Calculated properties

crystal & space group & theory & remark & result \\
\hline
Yb$_{3}$ScO$_{6}$ & R$\bar{3}$, #148 & r2SCAN meta-GGA & - & calculated E$_{g}$ (direct) 0.71 eV; calculated electronic band gap E$_{g}$ with SOC included 0.53 eV \\
Ca4MnO5 & I4/m & HSE06 hybrid DFT & - & calculated E$_{g}$ (direct) 4.44 eV \\
KLi$_{2}$LaBr$_{6}$ & R3, #146 & HSE06 hybrid DFT & - & calculated E$_{g}$ (direct) 5.54 eV; calculated electronic band gap E$_{g}$ with SOC included 5.34 eV; calculated E$_{g}$^dir (with SOC) 5.38 eV \\
ordered Ba$_{0.5}$Ca$_{0.5}$HgF$_{4}$ & I$\bar{4}$m2, #119 & HSE06 hybrid DFT & - & calculated E$_{g}$ (direct) 4.35 eV; calculated electronic band gap E$_{g}$ with SOC included 4.22 eV; calculated E$_{g}$^dir (with SOC) 4.22 eV \\
NiMnS$_{3}$ & R$\bar{3}$, #148 & HSE06 hybrid DFT & - & calculated E$_{g}$ (direct) 0.74 eV \\
AgCrHfS4 & P2/m & HSE06 hybrid DFT & - & calculated E$_{g}$ (direct) 1.68 eV; calculated electronic band gap E$_{g}$ with SOC included 1.67 eV \\
Tl$_{2}$Dy$_{2}$NpS$_{6}$ & C2/m, #12 & HSE06 hybrid DFT & 4f levels left out & calculated E$_{g}$ (direct) 2.30 eV \\
Lu$_{4}$Zr$_{3}$O$_{12}$ & P1, #1 & GW (G0W0@r²SCAN) & - & calculated E$_{g}$ (direct) 6.63 eV; Z$_{VBM}$ 0.78; quasiparticle weight at the conduction band minimum 0.82; calculated electronic band gap E$_{g}$ with SOC included 6.42 eV; calculated E$_{g}$^dir (with SOC) 6.46 eV \\
K$_{4}$Sr$_{2}$SnP$_{4}$ & Cc, #9 & HSE06 hybrid DFT & - & calculated E$_{g}$ (direct) 1.58 eV; calculated electronic band gap E$_{g}$ with SOC included 1.57 eV; calculated E$_{g}$^dir (with SOC) 1.57 eV \\
NbTeSeI$_{2}$ & C2/m, #12 & HSE06 hybrid DFT & - & calculated E$_{g}$ (direct) 1.57 eV; calculated electronic band gap E$_{g}$ with SOC included 1.23 eV; calculated E$_{g}$^dir (with SOC) 1.53 eV \\
Rb$_{2}$CaCdAs$_{2}$ & P$\bar{4}$m2, #115 & HSE06 hybrid DFT & - & calculated E$_{g}$ (direct) 1.36 eV; calculated electronic band gap E$_{g}$ with SOC included 1.21 eV \\
C$_{14}$H$_{18}$N$_{4}$O$_{4}$S$_{2}$ & P$\bar{1}$, #2 & r²SCAN+rVV10 & - & calculated E$_{g}$ (direct) 2.50 eV \\
C10H18N2O6Zn2 & P21/c & HSE06 hybrid DFT & - & calculated E$_{g}$ (direct) 6.40 eV; calculated electronic band gap E$_{g}$ with SOC included 6.40 eV \\
Tl$_{2}$CrO$_{4}$ & Pnma, #62 & HSE06 hybrid DFT & - & calculated E$_{g}$ (direct) 3.54 eV; calculated electronic band gap E$_{g}$ with SOC included 3.25 eV; calculated E$_{g}$^dir (with SOC) 3.50 eV \\
Ca$_{2}$MgTaO$_{6}$ & P2$_{1}$/c, #14 & HSE06 hybrid DFT & - & calculated E$_{g}$ (direct) 0.28 eV \\
Na$_{2}$TlMnI$_{6}$ & R3, #146 & HSE06 hybrid DFT & - & calculated E$_{g}$ (direct) 0.64 eV \\
Ca$_{6}$CoN$_{5}$ & P6$_{3}$/mcm, #193 & HSE06 hybrid DFT & - & calculated E$_{g}$ (direct) 1.86 eV \\
CsMnP$_{2}$S$_{7}$ & C2, #5 & HSE06 hybrid DFT & - & calculated E$_{g}$ (direct) 0.87 eV \\
C4H17N8O4PS2 & P-1 & r²SCAN+rVV10 & - & calculated E$_{g}$ (direct) 3.36 eV \\
NaTl$_{3}$Pa$_{2}$Te$_{6}$ & C2/m, #12 & HSE06 hybrid DFT & - & calculated E$_{g}$ (direct) 1.43 eV \\
Rb2CdGeTe4 & I-42m & HSE06 hybrid DFT & - & calculated E$_{g}$ (direct) 1.56 eV; calculated electronic band gap E$_{g}$ with SOC included 1.04 eV; calculated E$_{g}$^dir (with SOC) 1.50 eV \\
GeF4 & I4/mmm & HSE06 hybrid DFT & - & calculated E$_{g}$ (direct) 6.68 eV; calculated electronic band gap E$_{g}$ with SOC included 6.44 eV \\
AcBaBrO$_2$ & I4mm & HSE06 hybrid DFT & - & calculated E$_{g}$ (direct) 4.46 eV; calculated electronic band gap E$_{g}$ with SOC included 4.20 eV; calculated E$_{g}$^dir (with SOC) 4.35 eV \\
RuMo$_{2}$Te$_{4}$ & P1, #1 & HSE06 hybrid DFT & - & calculated E$_{g}$ (direct) 0.70 eV; calculated electronic band gap E$_{g}$ with SOC included 0.35 eV; calculated E$_{g}$^dir (with SOC) 0.52 eV \\